First-principles data

* TiSnO4, (010) film, about 10 Å thick ({110} on the underlying tetragonal axes), with Se for the outermost O: RPBE+U density of states within about 0.2 eV of the Fermi level 0.132 states/eV per atom